Compound, Space group, Theory, Distance to the next valence band [eV]
ZnMoO4, C2/m, r2SCAN meta-GGA, 0.00
AcS2, P2_1/c, r²SCAN+rVV10, 0.00
KIrBeH6, P312, r2SCAN meta-GGA, 0.00
Ruddlesden-Popper Sr2ZrO4, -, r2SCAN meta-GGA, 0.27
Na3PaO4, Fmmm, r2SCAN meta-GGA, 0.32
RbSH, P2_1/m, r²SCAN+rVV10, 0.01
AgNb3O8, Ibam, r2SCAN meta-GGA, 0.03
Tl2CdF8, C2/m, r2SCAN meta-GGA, 0.32